With PBEsol, we obtain for LaGe (Cmcm, orthorhombic) a heat of formation of -0.89 eV atom⁻¹. With PBEsol, we obtain for RbNaRhF6 (P312, trigonal) a heat of formation of -2.18 eV atom⁻¹.